formula & space group & case & method & mean U by linear response in r2SCAN [eV] & mean V to the ligands by linear response in r2SCAN [eV] \\
\hline
chromium silicon telluride & R-3, #148 & element: Cr & r2SCAN+U+V & 6.34 & 0.35 \\
Sr3Co2O5Br2 & Imm2, #44 & element: Co & r2SCAN+U+V & 6.49 & 1.11 \\
CrVF5 & C2/c, #15 & element: V & r2SCAN+U+V & 5.26 & 1.39 \\